First-principles data

## IrAg$_{2}$CuAl$_{2}$ (#115), at p = 12 GPa
MACE-MPA-0 (machine-learned potential) results
cell volume per atom: 16.6 Å³ per atom

## Y$_{3}$Ni$_{3}$Ga$_{8}$ (#8)
DFT-PBE results
cell volume per atom: 17.6 Å³ per atom

## WTi$_{3}$Se$_{5}$TeS$_{2}$ (#156), [1$\bar{1}$00], [0001] shear strain component = +4.5%
rVV10 results
average nearest-neighbor distance: 2.559 Å
shortest Ti–neighbor distance in the first coordination shell: 2.400 Å
d$_{max}$ from Ti to its first coordination shell: 2.594 Å

## ordered InP$_{0.4}$As$_{0.6}$ (#44)
GFN1-xTB (tight binding) results
min. optical phonon freq. at Γ (imag. as negative): 14.23 cm⁻¹